DFT results

LaNiGaSi (space group Cmcm) was studied in hybrid DFT (HSE06), where its calculated band gap equals 0.0 eV.

cubic PbSrO$_{3}$ (space group Pm$\bar{3}$m) was studied in MACE-MPA-0 (machine-learned potential), where its shear modulus (Hill average) equals 57.46 GPa, its Young's modulus (Hill average) equals 147.1 GPa, its elastic constant C11 equals 223.1 GPa, its elastic constant C12 equals 55.45 GPa, its elastic constant C44 equals 44.44 GPa and its Poisson's ratio (Hill average) equals 0.280.

rutile-type IrO$_{2}$ (+2.25% shear strain between [110] and [001]) was studied in PET-OMat-S (machine-learned potential), where its energy relative to the unstrained cell equals 1.715 meV/atom and its shear stress equals 2.273 GPa.

Within DFT (r2SCAN), orthorhombic Mo$_{5}$Ta$_{3}$ (space group Imm2) (+2% biaxial strain in the (100) plane, other dimensions held) is found to have a density of states within about 0.2 eV of the Fermi level of 0.512 states/eV per atom and a mean in-plane stress, positive in tension of 10.83 GPa.